Compound; Space group; Functional; Mean distance from Hf to its 4 nearest neighbours [Å]
triclinic SnHfSi2O8; No. 1; DFT-PBE; 1.948
monoclinic Ge3Hf3N8; No. 5; DFT (LDA); 2.080